Y2IrAl4Ge2 (I4/mmm) by r2SCAN => E_f -0.86 eV atom⁻¹
Ta4C2SbP (P-6m2) by r2SCAN => E_f -0.59 eV atom⁻¹